First-principles data

Task: estimate the r2SCAN result for Ag4Mg5Sc [P4/mmm, tetragonal].
Answer: reflectance at a wavelength of 450 nm 73 %, reflectance at a wavelength of 550 nm 68 %, reflectance at a wavelength of 633 nm 68 % and reflectance at a wavelength of 650 nm 68 %

Q: What does r2SCAN give for N6YZr5 [C2/m, monoclinic]?
A: The reflectance at a wavelength of 450 nm is 66 %, the reflectance at a wavelength of 550 nm is 91 %, the reflectance at a wavelength of 633 nm is 94 % and the reflectance at a wavelength of 650 nm is 94 %.

Q: What does r2SCAN give for Cu5GeZn [C2/c, monoclinic]?
A: The reflectance at a wavelength of 450 nm is 53 %, the reflectance at a wavelength of 550 nm is 63 %, the reflectance at a wavelength of 633 nm is 69 % and the reflectance at a wavelength of 650 nm is 70 %.

Q: What does r2SCAN give for Bi2Hf3Zr2 [C2/m, monoclinic]?
A: The reflectance at a wavelength of 450 nm is 49 %, the reflectance at a wavelength of 550 nm is 49 %, the reflectance at a wavelength of 633 nm is 49 % and the reflectance at a wavelength of 650 nm is 50 %.

Task: estimate the r²SCAN+rVV10 result for InSe2Sn [R-3m, rhombohedral].
Answer: reflectance at a wavelength of 450 nm 56 %, reflectance at a wavelength of 550 nm 48 %, reflectance at a wavelength of 633 nm 47 % and reflectance at a wavelength of 650 nm 46 %

Task: estimate the r2SCAN result for MgNiPd2 [P4/mmm, tetragonal].
Answer: reflectance at a wavelength of 450 nm 57 %, reflectance at a wavelength of 550 nm 61 %, reflectance at a wavelength of 633 nm 67 % and reflectance at a wavelength of 650 nm 68 %

Q: What does r2SCAN give for AgCuSe2 [C2/m]?
A: The reflectance at a wavelength of 450 nm is 46 %, the reflectance at a wavelength of 550 nm is 50 %, the reflectance at a wavelength of 633 nm is 55 % and the reflectance at a wavelength of 650 nm is 56 %.

Task: estimate the r2SCAN result for Pt5Ta3 [P4/mmm, tetragonal].
Answer: reflectance at a wavelength of 450 nm 49 %, reflectance at a wavelength of 550 nm 48 %, reflectance at a wavelength of 633 nm 45 % and reflectance at a wavelength of 650 nm 44 %

Q: What does r2SCAN give for Sr2RhAgC [P4/mmm]?
A: The reflectance at a wavelength of 450 nm is 45 %, the reflectance at a wavelength of 550 nm is 49 %, the reflectance at a wavelength of 633 nm is 52 % and the reflectance at a wavelength of 650 nm is 51 %.

Task: estimate the r2SCAN result for GeS2Se3Y6 [C2/m, monoclinic].
Answer: reflectance at a wavelength of 450 nm 23 %, reflectance at a wavelength of 550 nm 21 %, reflectance at a wavelength of 633 nm 20 % and reflectance at a wavelength of 650 nm 27 %

Task: estimate the r2SCAN result for Mg5Y4 [I4/mmm, tetragonal].
Answer: reflectance at a wavelength of 450 nm 58 %, reflectance at a wavelength of 550 nm 60 %, reflectance at a wavelength of 633 nm 62 % and reflectance at a wavelength of 650 nm 63 %

Task: estimate the r2SCAN result for ScAgZnSn [Pmmm].
Answer: reflectance at a wavelength of 450 nm 52 %, reflectance at a wavelength of 550 nm 55 %, reflectance at a wavelength of 633 nm 54 % and reflectance at a wavelength of 650 nm 54 %